Calculations on VSn3SSe7 [Cm, #8] with HSE03 yield a net moment of 0.08 μB per atom.
With HISS+SOC, we obtain for Sr2IrPtSn4 [Amm2, #38] a density of states within about 0.4 eV of the Fermi level of 0.298 states/eV per atom.
With DFT-PBEsol, we obtain for Sb_Cd (site 1 of 2) in Cd2Zn2S3Se [R3m, #160] (site fraction 1/8) (remark: doubtful: the cell's symmetry or starting geometry may have kept it from a lower structure) a substitution energy of 2.79 eV.
With r²SCAN+SOC, we obtain for Se substituting for Te (site 3 of 5) in TlGe3SbTe5 [Cm] (1 in 15) (remark: doubtful: it includes the strain energy of another functional's geometry) a substitution energy of -0.15 eV.
Calculations on TlSn2Br5 [Fmmm, #69] with DFT-r2SCAN yield a calculated widest gap near the Fermi level of 2.552 eV and a calculated gap between filled and empty levels of 2.552 eV.
Calculations on the (100) surface of CdZn2SeTe2 [I-4m2] (4.3 Å film) with r²SCAN+D4 yield an ionization potential of 5.43 eV.
With DD-RSH-CAM, we obtain for V_In^0 (site 1 of 2) in In5AlAs6 [P31m, #157] (36-atom host supercell) a net spin moment of the cell of 1 μB and a largest spin moment on one atom of 0.180 μB.
Calculations on Fe_Rh in Ir2Rh [Immm, #71] (site fraction 1/9) with r²SCAN+rVV10 (remark: doubtful) yield a net spin moment of the cell of 2.478 μB.
With HISS+SOC, we obtain for RaCa2As2 [P-3m1, #164] (remark: doubtful) a hole mass (harmonic mean over directions) of 0.583 m_e.
With HISS, we obtain for the (001) surface of Sn3Se4 [C2/m] (6.2 Å film) an ionization potential of 5.72 eV.
Calculations on NiAuSnSb [P3m1, #156] with optB86b-vdW (remark: doubtful: it includes the strain energy of another functional's geometry) yield an energy of formation of -0.22 eV per atom.
Calculations on Pd substituting for Ru in YRuIrSi2 [I-4m2] (20% Pd) with DFT-HSE06 yield a density of states within about 0.4 eV of the Fermi level of 0.258 states/eV per atom.
With DFT-r2SCAN, we obtain for Cs2ScTlI6 [R-3, #148] a calculated widest gap near the Fermi level of 2.675 eV and a calculated gap between filled and empty levels of 2.675 eV.
Calculations on Sb_Cd in Na6CdGe2 [C2/m, #12] (site fraction 1/4) with DFT-HSE06 yield a density of states within about 0.4 eV of the Fermi level of 0.222 states/eV per atom.
With DFT-PBEsol, we obtain for a (100)-oriented surface of Tb2Ni2Sn [P4/mbm, #127] (7.2 Å thin film) a surface energy of 1.50 J/m².
With DFT-r2SCAN, we obtain for Se_S^0 in Pb2CdSSe2 [Imm2, #44] (30-atom host supercell) a mean outward shift of the defect site's first shell of neighbours of 0.059 Å and a largest shift of a host atom of 0.073 Å.
With MS-PBEl, we obtain for a (10-10)-oriented surface of Mg3PdAl3Ge2 [P-62m, #189] (5.8 Å thin film) (remark: doubtful: it includes the strain energy of another functional's geometry) a surface energy of 0.99 J/m².
Calculations on a (10-10)-oriented surface of SrPtAl2 [R-3m, #166] (9.9 Å thin film) with SOGGA (remark: doubtful: it includes the strain energy of another functional's geometry) yield a surface energy of 1.33 J/m².
With optB88-vdW, we obtain for Ag4BiSb [F-43m] a density of states within about 0.4 eV of the Fermi level of 0.371 states/eV per atom.
With DFT-PBEsol, we obtain for a (10-11)-oriented surface of Li2CaAg2As2 [R-3m, #166] (3.7 Å thin film) a density of states within about 0.2 eV of the Fermi level of 0.266 states/eV per atom.
Calculations on a (110)-oriented surface of Ba2LuWO6 [Fm-3m, #225] (5.9 Å thin film) with DFT-PBEsol yield a surface energy of 1.22 J/m².
With DFT-r2SCAN, we obtain for a (110)-oriented surface of WFe2Al [P4/mmm, #123] (4.0 Å thin film) a surface energy of 2.16 J/m².
With DSH, we obtain for N substituting for O (site 1 of 7) in LiCrP2O7 [P21] (1 in 28) (remark: doubtful) a calculated widest gap near the Fermi level of 4.908 eV, a calculated gap between filled and empty levels of 4.908 eV, a net spin moment of the cell of 11 μB and a largest spin moment on one atom of 2.924 μB.
Calculations on Al_Si (site 1 of 2) in Ta2MoSi2C5 [P3m1, #156] (site fraction 1/8) with DFT-r2SCAN yield a density of states within about 0.4 eV of the Fermi level of 0.381 states/eV per atom.